Computed values

Task: estimate the r2SCAN result for interstitial H near the interface of Al2O3 on As-terminated In0.5Ga0.5As(001) (1.3 Å into the In0.5Ga0.5As from interface 2, the lower As-terminated (001) face of In0.5Ga0.5As against Al2O3, bonded to 1 As at charge +1, bonded to 1 As at charge -1) (remark: one site in one model; one charge is only metastable; not converged with the cell's size; a charge may be bound only by the small cell; the same calculation in HSE06 missed its lab check).
Answer: transition level above valence band of In0.5Ga0.5As (0/-1) 0.41 eV